Calculated properties

We ran HSE06 on substitutional lead on the scandium site (Pb(Sc)) in thortveitite-type Ge₂O₇Sc₂ (1 of 6 replaced) and found that its calculated largest energy gap near the Fermi level is 3.468 eV, its calculated E_LUMO − E_HOMO is 1.060 eV, its total spin moment per cell is 1 μB and its largest local spin magnetic moment μ_spin is 0.218 μB.

We ran r2SCAN on Zn substituting for Mg in Rb2MgMnF6 (P4/mmm) (1 in 4) (remark: not the ground state) and found that its substitutional energy is 3.61 eV.

When monoclinic FeIr₃Ru (C2/m) is calculated with TM, the near-Fermi-level density of states (DOS, window half-width ≈ 0.2 eV) is 0.953 states/eV per atom, the spin polarization P close to the Fermi level is 6.72 % and the largest local spin magnetic moment μ_spin is 2.402 μB.

We ran HISS on tetragonal Ir₈W(001) (I4/mmm) (t_film = 5.8 Å) (remark: doubtful: it includes the strain energy of another functional's geometry) and found that its surface energy per unit area is 4.00 J m-2.

We ran SCAN on a neutral Al vacancy in AlNbO4 (F-43m) (24-atom cell) and found that its total spin moment per cell is 3 μB and its largest local spin magnetic moment μ_spin is 0.401 μB.

We ran r2SCAN+rVV10 on a neutral chromium-site vacancy (V(Cr)) in tetragonal C₂CrN₂Ti₃ (P4mm) (relative to the pure elements, supercell of 32 atoms) and found that its defect formation enthalpy ΔHf is 2.91 eV.

We ran r2SCAN on substitutional tungsten on the manganese site (W(Mn)) in orthorhombic Al₆Mn (1 of 4 replaced) and found that its cell length a is 7.534 Å, its b is 6.474 Å, its lattice parameter c is 8.833 Å, its mean dopant–neighbour distance over the 10 closest atoms is 2.618 Å and its per-atom volume change ΔV/V0 is 2.972 %.

We ran HISS on cubic MoNb₂Ti(110) (Fm3̄m) (t_film = 11.3 Å) (remark: doubtful: it includes the strain energy of another functional's geometry) and found that its surface energy per unit area is 2.42 J m-2.

When chalcopyrite CuGaSe₂(110) (t_film = 7.9 Å) is calculated with PBEsol, the ionization energy is 5.18 eV.

When monoclinic CuNi₃Sn₃ (Cm) is calculated with TM (remark: doubtful: it includes the strain energy of another functional's geometry), the E_f is -0.18 eV per atom.

We ran r2SCAN+SOC on tetragonal AlAuCuInTe₄ (I4̄) and found that its E_f is -0.34 eV per atom.

When orthorhombic Cl₃CrF₃La (Fmm2) is calculated with PBEsol+U (remark: doubtful: it includes the strain energy of another functional's geometry), the enthalpy of mixing ΔH_mix from the Fm3̄m end members LaCrF₆ and LaCrCl₆ is 5.012 meV/atom.